DFT results

Task: estimate the HSE06 hybrid DFT result for the N-Si pair (N<sub>O</sub>–Si<sub>Hf</sub>) in m-HfO<sub>2</sub>.
Answer: pair binding energy (N<sub>O</sub><sup>••</sup> + Si<sub>Hf</sub><sup>×</sup> -> (N<sub>O</sub>-Si<sub>Hf</sub>)<sup>••</sup>, energy cost of separating the pair) 1.88 eV and pair binding energy (N<sub>O</sub>′ + Si<sub>Hf</sub><sup>×</sup> -> (N<sub>O</sub>-Si<sub>Hf</sub>)′, energy cost of separating the pair) 0.52 eV